SrSbS2Cl in C2/m / r²SCAN / calculated band gap Eg: 1.70 eV